{"compound": "Ti2InC MAX phase", "system": "-0.75% uniaxial strain along [0001]", "method": "r2SCAN+SOC", "volume [Å³/atom]": 14.9}
{"compound": "SrZn2Y", "space_group": "Fm-3m", "method": "r2SCAN", "phonon-limited resistivity at 300 K [μΩ cm]": 37.2}